PBEsol predicts that the band of the O-H stretch of OH bonded to Si (one mode per cell) at the reacting site before the step O-Hf(C5H5)(OH)2* + H2O → O-Hf(OH)3* + CpH (earlier: HfCp(NMe2)3 binds at O-H and loses NMe2 as HNMe2, then H2O replaces the grafted group's NMe2 with OH, releasing HNMe2 (twice)) on (101)-oriented alpha-cristobalite SiO2 with 4.9 Q3 Si-OH surface sites per nm² (simulation cell of 1.6 nm²) (remark: not checked against measurements; rough, from few k-points) has an infrared intensity (per cell, summed over both in-plane directions) of 340 km/mol. rev-vdW-DF2 predicts that the band of the symmetric B-Cl stretch of Cl bonded to B (mixed with the Si-B stretch of B bonded to two Cl and Si; the higher in wavenumber of 2 such; one mode per cell) at the reacting site after the step Si-H* + BCl3 → Si-BCl2* + HCl on H-terminated Si(100)-(2×1) (one H per dimer atom) (simulation cell of 1.2 nm²) (remark: not checked against measurements; the product may have lower forms) has an infrared intensity (per cell, field normal to the surface) of 42 km/mol. r2SCAN+rVV10 predicts that the band of the bend of NH bonded to Hf and Si (one mode per cell) at the reacting site after the step N-H* + Hf(NMe2)4 → N-Hf(NMe2)3* + HNMe2 on β-Si3N4(10-10) (NH2: 4.5 nm⁻², NH: 4.5 nm⁻²) (simulation cell of 1.3 nm²) (remark: not checked against measurements; the product may have lower forms) has an infrared intensity (per cell, field normal to the surface) of 79 km/mol.